tetragonal AlZn2CuS4 [I-4] by r2SCAN, Reuss's bound at 300 K -> Reuss bulk modulus KR at 300 K (r2SCAN) 80.5 GPa
triclinic Sr2Ge3O8 [P-1] by r2SCAN+rVV10 -> ρ 5.22 g/cm³, atomization energy per atom 5.39 eV per atom
orthorhombic Ca5PN5 [Pbcm] by r2SCAN -> ρ 3.13 g/cm³, E_hull (compound itself excluded from the hull) -32 meV atom⁻¹, atomization energy per atom 4.62 eV per atom
monoclinic Pb2P2Se6 [P21/c] by phonons at Γ and the response to a field (r2SCAN+rVV10) -> relative permittivity εr (static, AMSET input) 39.9, effective phonon energy for polar optical scattering 13 meV